First-principles data

LDA predicts that the neutral hydrogen interstitial (H_i) in bixbyite Mn2O3 [Ia-3] (40 atoms per supercell) has a total spin magnetic moment of the cell of 63 μ_B and a maximum spin magnetic moment on a single atom of 3.968 μ_B.
r²SCAN predicts that V substituting for Ga in hexagonal InGaO3 [P63/mmc] (1 in 6) has a total spin magnetic moment of the cell of 1.966 μ_B and a maximum spin magnetic moment on a single atom of 1.557 μ_B.
r²SCAN predicts that a neutral Hf vacancy in Hf2ZrTiO8 [P-42m] (24-atom cell) has a total spin magnetic moment of the cell of 4 μ_B and a maximum spin magnetic moment on a single atom of 0.537 μ_B.
GGA-PBEsol predicts that a neutral As vacancy (site 2 of 6) in In2GaAl3As6 [P3m1] (36-atom cell) (remark: doubtful) has a total spin magnetic moment of the cell of 0.333 μ_B and a maximum spin magnetic moment on a single atom of 0.032 μ_B.